SrMg4Zn [Pmma], neutral Sr-on-Mg antisite (next to 8 Mg, 2 Sr and 2 Zn), 24-atom cell, from the pure elements; PET-OMAD-S (machine-learned potential); E_f 0.54 eV
yttrium lutetium oxide YLuO₃ [R3c], neutral Lu-site vacancy, relative to the pure elements, supercell of 30 atoms; PET-OMat-S (machine-learned potential); E_f 13.14 eV
palladium cobalt germanide PdCoGe [P6̄2m], neutral Co-on-Ge antisite (next to 3 Co, 2 Ge and 6 Pd), relative to the pure elements, supercell of 27 atoms; GGA-PBEsol (remark: not the ground state); E_f 1.31 eV
Pt3SeTe5 [P31m], neutral Te-on-Pt antisite, 27-atom cell, from the pure elements; r2SCAN meta-GGA; E_f 2.18 eV
Au₅Ag₂Cu intermetallic [C2/m], neutral Ag-on-Au antisite (next to 8 Au and 4 Cu), relative to the pure elements, supercell of 32 atoms; HSE06 hybrid DFT (remark: doubtful: it includes the strain energy of another functional's geometry); E_f 0.00 eV
AgAl [P21/m], neutral Ne interstitial, 32-atom cell, Ag-rich; r2SCAN meta-GGA; E_f 4.12 eV
Pt2PdAl [P4/mbm], neutral Pt-on-Pd antisite, 32-atom cell, from the pure elements; r2SCAN meta-GGA; E_f 0.00 eV
MgZn7S4Se4 [P3m1], neutral S vacancy (site 3 of 4), 48-atom cell, from the pure elements; GGA-PBEsol; E_f 3.77 eV
rubidium magnesium antimonide RbMg₄Sb₃ [P4/mmm], neutral Mg-site vacancy, relative to the pure elements, supercell of 32 atoms; PBEsol+D3(BJ); E_f 2.18 eV
Y₄AuAsSe₂ [P2/m], neutral As-on-Se antisite (site 1 of 2), relative to the pure elements, supercell of 32 atoms; HSE06 hybrid DFT (remark: doubtful: it includes the strain energy of another functional's geometry); E_f 0.63 eV
Ca₃Mg₂Ga₄ intermetallic [C2/m], neutral interstitial H, relative to the pure elements, supercell of 27 atoms; vdW-DF-cx (remark: doubtful: it includes the strain energy of another functional's geometry); E_f -0.43 eV
Sr2CuF6 [Cmce], neutral Sr vacancy, 36-atom cell, from the pure elements; GGA-PBEsol; E_f 10.69 eV
Re₂SeTe₃ [P1̄], neutral Se self-interstitial, relative to the pure elements, supercell of 36 atoms; rVV10; E_f 1.84 eV
palladium gold antimonide Pd₆AuSb₂ [C2/m], neutral Au-site vacancy, relative to the pure elements, supercell of 36 atoms; r2SCAN meta-GGA; E_f -0.09 eV
indium mercury telluride In₄HgTe₃ [P2/c], neutral In-site vacancy (next to 1 Hg and 5 Te), relative to the pure elements, supercell of 32 atoms; SevenNet-0 (machine-learned potential); E_f 0.22 eV
Hf₅IrNi₂ intermetallic [Fmmm], neutral Hf-site vacancy (15-fold site), relative to the pure elements, supercell of 32 atoms; DFT-LDA (remark: doubtful: it includes the strain energy of another functional's geometry); E_f 3.48 eV
cubic CsCdCl3 [Pm-3m], neutral H interstitial, 35-atom cell, from the pure elements; DFT-LDA (remark: doubtful: it includes the strain energy of another functional's geometry); E_f 0.68 eV
Ca2HgBr6 [C2/m], neutral Br interstitial, 27-atom cell, from the pure elements; rVV10 (remark: doubtful); E_f 0.89 eV
tantalum tungsten molybdenum nitride TaW₄MoN₆ [P3m1], neutral Ta-site vacancy, relative to the pure elements, supercell of 48 atoms; r2SCAN meta-GGA (remark: doubtful: a reported test of magnetic order or of stability may not show what is said of it); E_f -0.27 eV
LaZnAl intermetallic [C2/m], neutral interstitial C, relative to the pure elements, supercell of 24 atoms; r²SCAN+SOC (remark: doubtful: it includes the strain energy of another functional's geometry); E_f 0.90 eV
scandium indium gallium nitride Sc₂In₂GaN₅ [R3m], neutral Ga-on-In antisite (site 1 of 2), relative to the pure elements, supercell of 30 atoms; GGA-PBEsol; E_f -0.46 eV
Pb₈S₃SeTe₄ [R3̄m], neutral Se-on-S antisite, relative to the pure elements, supercell of 32 atoms; GGA-PBEsol; E_f 0.00 eV
zirconium platinum nitride Zr₃PtN [Cmcm], neutral Zr-site vacancy (15-fold site), relative to the pure elements, supercell of 30 atoms; r2SCAN meta-GGA; E_f 3.79 eV
tantalum pentoxide [Cmmm], neutral interstitial P, relative to the pure elements, supercell of 28 atoms; PET-OMAD-S (machine-learned potential); E_f 2.31 eV